Computed values

Sc3Tl [Pm-3m] by DFT (r2SCAN) => elastic modulus C44 33.38 GPa, Poisson's ratio (Hill) 0.317, longitudinal sound velocity vl (polycrystalline) 4.055 km s⁻¹, transverse acoustic velocity vT in polycrystalline form 2.098 km s⁻¹, Debye temperature from elastic constants 245.4 K
Pd2SnU2 [P4/mbm] by BLYP => net spin moment 0.88 μB per atom
Li2Si3O7 [Pbcm], -1.6% uniaxial strain along [100] by DFT (r2SCAN) => energy relative to the unstrained structure 0.857 meV/atom, uniaxial stress σ (positive in tension) -1.433 GPa
ordered TiIn0.8Al0.2 [P4/mmm] by DFT (r2SCAN) => V/N 18.4 Å³/atom
Mn4FePd3 [Pmmm] by DFT-PBEsol => density 9.087 g cm⁻³, average distance from each atom to its closest neighbor 2.555 Å, lattice parameter a 3.083 Å, b 4.207 Å, unit cell dimension c 8.380 Å, average first-shell bond length around the Pd site 2.703 Å
GaGe2LiRh4 [P4/mmm], at the lattice parameters of Co4LiGaGe2 by DFT (r2SCAN) => density of states within about 0.2 eV of the Fermi energy 0.292 states/eV per atom
Ag8Ge [I4/mmm] by DFT-PBEsol (remark: doubtful) => density of states within about 0.2 eV of the Fermi energy 0.245 states/eV per atom
Ga4AlB3P8 [Pmm2] by PET-OMat-S (machine-learned potential) (remark: without LO-TO splitting) => highest-frequency Γ mode without LO–TO splitting 656 1/cm
Cu2GeO6Sn3 [Cm] by MACE-MPA-0 (machine-learned potential) => formation enthalpy -1.18 eV per atom
LaO6SbSn [P-31m] by LAK (remark: doubtful: it includes the strain energy of another functional's geometry) => energy per atom referenced to the P312 atomic arrangement 43.09 meV/atom
Al2O6SrZr [R32] by rigid-ion Morse (force field) => lowest Γ-point phonon frequency excluding acoustic modes (imaginary reported as negative) -227.7 1/cm
Ag4Ba2CuGe3 [P-4m2], biaxial ε∥ = +0.5%, (001) plane by DFT (r2SCAN) => reflectivity at 589 nm 56.03 %, index of refraction n for 589 nm light 2.114, 589 nm extinction coefficient 3.087, index of refraction n for 193 nm light 1.227, 193 nm extinction coefficient 1.734
Sc2InS [P63/mmc] by PET-OMat-S (machine-learned potential) (remark: without LO-TO splitting) => highest-frequency Γ mode without LO–TO splitting 342 1/cm
CsCl-type cobalt monosilicide [Pm-3m] by OFR2 => net spin moment 0.35 μB per atom
Bi2GeO5 [Cmc21], [010] axis strained uniaxially by -2.4% by DFT (r2SCAN) => computed direct gap Eg,dir 3.200 eV [experiment: Bi2GeO5 (orthorhombic, Cmc21): optical gap = 3.35 eV (powder, nanostructure, from absorption edge near 370 nm, nanosheet microflowers, UV-vis diffuse reflectance)]
copper(II) aluminate spinel, [111] axis strained uniaxially by +1% by hybrid DFT (HSE06) (remark: doubtful: the run may have ended in a false, metastable or unconverged electronic or spin state) => computed bandgap 0.00 eV
Sr2PtAuAl12 [I4/mmm] by DFT (r2SCAN) => density of states within about 0.4 eV of the Fermi energy 0.232 states/eV per atom
Cu3SbTe4 [P-43m] by MACE-MPA-0 (machine-learned potential) => VRH shear modulus G 11.82 GPa, modulus of elasticity (Hill average) 32.59 GPa, elastic modulus C11 56.17 GPa, elastic modulus C12 38.82 GPa, elastic modulus C44 14.55 GPa, Poisson's ratio (Hill) 0.378
CaO6SrV2 [I-42m], 4 GPa by DFT (r2SCAN) => V/N 10.8 Å³/atom
Sc2W [I4/mmm] by PET-MAD-S 1.6 (machine-learned potential) (remark: doubtful: the cell is unstable against strain in DFT) => elastic modulus C11 66.88 GPa, elastic modulus C12 107.5 GPa, elastic modulus C13 58.12 GPa, elastic modulus C33 104.0 GPa, elastic modulus C44 44.55 GPa
Co3CuW2 [R-3m] by hybrid DFT (HSE06) (remark: without LO-TO splitting) => highest-frequency Γ mode without LO–TO splitting 414 1/cm
CoCu7 [P-6m2] by EAM (force field) => VRH shear modulus G 48.87 GPa, modulus of elasticity (Hill average) 131.2 GPa, elastic modulus C11 221.4 GPa, elastic modulus C12 121.9 GPa, elastic modulus C13 76.39 GPa, elastic modulus C33 260.2 GPa
CoV [P4/nmm] by MS2 => net spin moment 0.58 μB per atom
PbSe3SnZn [P3m1] by DFT (r2SCAN) => directionally averaged hole effective mass (harmonic mean) 0.534 mₑ